clean Mo(110) surface, reaction SiMe2(C2H4CF3)(NMe2) → SiMe2(C2H4CF3)* + NMe2* (SiMe2(C2H4CF3)(NMe2) = (dimethylamino)dimethyl(3,3,3-trifluoropropyl)silane), 1.12 nm² cell
functional: optB88-vdW//r²SCAN+rVV10
remark: not checked against measurements
energy change of reaction from isolated reactants to adsorbed products: -2.24 eV

the reaction cyclo[CH(SiI3)CHCHCHCH]* → (Cp)* + SiI3* on Si-terminated CoSi2(111)
functional: optB88-vdW//rev-vdW-DF2
remark: not checked against measurements
reaction energy for separately adsorbed reactants and products: -0.54 eV

surface reaction MoO2Cl2(a) → MoOCl2(a) + O(a) on the Si termination of hexagonal MoSi2(10-11)
functional: RPBE//rev-vdW-DF2
remark: this method puts whole depositions too far uphill
reaction energy for separately adsorbed reactants and products: -0.49 eV

the reaction SiClN(CH3)2* → SiN(CH3)2* + Cl* on Ni-terminated δ-Ni2Si(100) (axes b < a < c)
functional: optB88-vdW//rev-vdW-DF2
remark: not checked against measurements
reaction energy for separately adsorbed reactants and products: 0.11 eV

a-Al2O3 slab with 7.2 surface OH per nm², reaction [C5H7O2]* + WCl5 → Cl* + [C5H7O2]WCl4 at a full inhibitor layer of acetylacetone (enol) (bound by Hacac + OH* → C5H7O2* + H2O; 3.6 per nm²), 1.11 nm² cell
functional: rev-vdW-DF2//r²SCAN+rVV10
remark: not checked against measurements; one patch of a glass that a learned potential made; the slab has a lower form
overall energy change of reaction from isolated reactants to isolated products: -0.44 eV

dissociation step *CHCOH → *COH + *CH on the (111) facet of Ni
functional: rev-vdW-DF2
remark: not checked against measurements
reaction energy for separately adsorbed reactants and products: -0.01 eV

H-passivated Si(100)-2×1 with each dimer atom bonded to one H, reaction Si-H* + Hf(MeCp)2Me(OMe) → Si-Me* + HfH(MeCp)2(OMe) (Hf(MeCp)2Me(OMe) = methoxo(methyl)bis(methylcyclopentadienyl)hafnium), 1.18 nm² cell
functional: rev-vdW-DF2//r²SCAN+rVV10
remark: not checked against measurements
energy change of reaction from isolated reactants to adsorbed products: -0.84 eV
overall energy change of reaction from isolated reactants to isolated products: -0.27 eV
product desorption energy: 0.57 eV

amorphous Si3N4 with 4.3 NH2 and 4.3 NH per nm², carrying the product of N-H* + WF6 → N-WF5* + HF, reaction WF5* + H2 → WHF4* + HF, 1.16 nm² cell
functional: optB88-vdW//r²SCAN+rVV10
remark: not checked against measurements; its edge-sharing tetrahedra may be unusually reactive; one patch of a glass that a learned potential made; the precursor's own reaction is doubtful; the slab has a lower form
overall energy change of reaction from isolated reactants to isolated products: 1.58 eV
ΔE_r for non-interacting reactants going to non-interacting products, with the surface annealed: 1.42 eV

the reaction Al(CH3)3* + ScCl3* → Al(CH3)3Cl* + ScCl2* on Al/Sc-terminated Al3Sc(111)
functional: RPBE//rev-vdW-DF2
remark: this method puts whole depositions too far uphill; an adsorbate has partly split
reaction energy for separately adsorbed reactants and products: 0.95 eV

SiH2OC(CH3)(CHC(CH3)(O))(ads) → SiHOC(CH3)(CHC(CH3)(O))(ads) + H(ads) on NiSi(111) (Ni/Si-terminated)
functional: r²SCAN+rVV10//rev-vdW-DF2
remark: not checked against measurements
reaction energy for separately adsorbed reactants and products: -0.32 eV

a-MgSiO3, reaction Mg-O + H2O → Mg-OH + H-O of one molecule with one Mg-O bond, mean over 3 typical bonds
functional: r²SCAN on r²SCAN+rVV10 geometries
remark: the same calculation in r2SCAN+rVV10 missed its lab check on reaction energies; a learned potential made the glass; the search is unsure in glasses with a metal; many such bonds gave no path; at some sites the attacked bond doesn't fully break; at some sites the product is barely a minimum
overall reaction energy from the free gas molecule and guest-free glass to the product (negative if downhill): 0.70 eV

the reaction Co(C2H5)Cl* + H* → CoCl* + C2H6* on Co(0001)
functional: optB88-vdW//rev-vdW-DF2
remark: this method puts whole depositions too far uphill
reaction energy for separately adsorbed reactants and products: 0.07 eV